DFT results

CaV₃O₆ [P4₂/nmc, tetragonal] was studied in r²SCAN+U, where its magnetisation equals 0.56 T and its spin polarisation at Fermi level equals 100 %.

Sr2EuReO6 [C2/m] was studied in DFT-r2SCAN, where its magnetisation equals 0.65 T and its spin polarisation at Fermi level equals 100 %.

La5AuIn4 [P4/mmm] was studied in DFT-r2SCAN, where its magnetisation equals 0.015 T and its spin polarisation at Fermi level equals 9 %.

CaY₃Ir [P2₁/m, monoclinic] was studied in DFT-r2SCAN, where its magnetisation equals 0.039 T and its spin polarisation at Fermi level equals 3 %.